Ru6GeSi2 (P-62m) was studied in hybrid DFT (HSE06), where its calculated energy gap equals 0.00 eV.